Calculated properties

| compound | space group | case | theory | remark | result | experiment |
|---|---|---|---|---|---|---|
| ZrHf2S4Se2 | - | freestanding sheet, uniaxial strain of +3.2% parallel to the shortest primitive vector | GLLB-SC | - | calculated energy band gap 2.21 eV | - |
| MoSTe | - | freestanding sheet, biaxial in-plane strain ε = +3% | HSE06@PBE | doubtful | electron affinity 3.29 eV | - |
| PrSmO3 | P2/m | - | PBEsol | - | cell parameter a 5.809 angstrom; lattice parameter b 3.779 angstrom; lattice parameter c 6.490 angstrom; theoretical density 7.910 g/cm3; mean nearest-neighbour distance 2.311 angstrom; lattice parameter β (conventional cell) 90.32 degrees | - |
| tetragonal W2SeO9 | P4/mmm | - | PBEsol | doubtful: it includes the strain energy of another functional's geometry | formation energy from the elements -1.42 eV/atom | - |
| tetragonal ZrSnPb2O6 | P4/mmm | - | SevenNet-l3i5 (machine-learned potential) | without LO-TO splitting | top zone-centre optical mode 760 1/cm | - |
| monoclinic NiFeRu2 | C2/m | (001) in-plane biaxial strain of +1.2% | PBE | - | calculated energy band gap 0.00 eV | - |
| CoAl | P2/m | - | PBE | - | cell parameter a 4.092 angstrom; lattice parameter b 2.783 angstrom; lattice parameter c 8.541 angstrom; theoretical density 5.948 g/cm3; mean nearest-neighbour distance 2.459 angstrom; lattice parameter β (conventional cell) 99.49 degrees | CoAl (Pm-3m): density 6.04 g/cm³ |
| trigonal ordered Hf0.6Zr0.4S0.6Se1.4 | P3m1 | - | HSE06@PBE | - | calculated lowest direct band-gap energy E_dir 1.942 eV | - |